| formula | symmetry | case | method | remark | result |
|---|---|---|---|---|---|
| O vacancy near the SiO2/Al0.25Ga0.75N interface, polar faces of Al0.25Ga0.75N | - | 1.1 Å into the amorphous SiO2 from interface 2, the N face, (000-1), of Al0.25Ga0.75N against SiO2, total charge +1, reaction: Si-H-Si → Si-Si + H on a nearby anion | HISS + transition-state theory with a kT/h prefactor | one path at one site in one model; not checked against measurements | log10(k_f/s⁻¹) with zero-point energy correction at 125 °C -23.8; log10(k_f/s⁻¹) with zero-point energy correction at 400 °C -8.5; log10(k_rev/s⁻¹) with zero-point energy correction at 125 °C -6.6; log10(k_rev/s⁻¹) with zero-point energy correction at 400 °C 1.6 |
| amorphous 3:1:1 indium-gallium-zinc oxide | - | O atom (bonded to 3 In; 2.80 Å from the defect) at an O vacancy holding two H (charge 0; as two H on metals; the missing O was bonded to 1 In and 2 Ga; nearest metals Ga at 2.0 Å, Ga at 2.2 Å, In at 2.7 Å, In at 3.4 Å and In at 3.6 Å) | r2SCAN | such values missed their lab check; a learned potential made the glass | ¹⁷O NMR quadrupolar coupling parameter C_Q 4.38 MHz; quadrupolar asymmetry 0.45 |
| hexagonal aluminum nitride | P63mc, no. 186 | tin on the aluminum sublattice at a threading edge dislocation with b = 1/3⟨11-20⟩, Burgers vector 1/3⟨11-20⟩, line along [0001], glide plane (1-100), core structure: 4 ring, one defect per 10.0 Å of line | HSE06 on r2SCAN geometries | the same calculation in r2SCAN missed its lab check in Si; the clean core has a lower form, which was corrected for; the core shifts or is rebuilt, so it depends on the defects' spacing | binding energy to the dislocation (positive = attractive) for a mid-gap Fermi level, charge state -1 at the core and +1 in the bulk 1.55 eV; defect–dislocation binding energy for q = +1, positive for attraction 1.51 eV; defect–dislocation binding energy for q = -1, positive for attraction 4.97 eV |
| orthorhombic magnesium zinc oxide MgZnO2 | Pmc21, no. 26 | W incorporated on the Zn sublattice, an ordered alloy | DD-RSH-CAM | - | free-to-bound emission linewidth at 300 K (hole capture in charge state +2) 0.79 eV |